AlGa3PAs3 [#25], -0.75% uniaxial deformation along [010]
functional: DFT-PBEsol
remark: doubtful
static dielectric constant: 13.9